First-principles data

At the r2SCAN+rVV10 level, the band of the Si-O stretch of OH bonded to Si (mixed with the antisymmetric Si-O stretch of O bonded to two Si; the lower in wavenumber of 2 such; 2 modes per cell) at the reacting site after the step O-H* + O-SiMe2(NMe2)* → (O)2SiMe2* + HNMe2 (earlier: SiMe2(NMe2)2 binds at O-H and loses NMe2 as HNMe2) on amorphous SiO₂ surface carrying 4.1 × 10¹⁴ OH/cm² (1.5 nm² cell) (remark: one small patch, and a learned potential made the glass; the product may have lower forms) shows a mean length of the bonds involved in the stretch of 1.611 Å, a longitudinal Cartesian force constant between the bonded atoms of 29.5 eV/Å² and a proportion of the band due to the named motion of 61 %.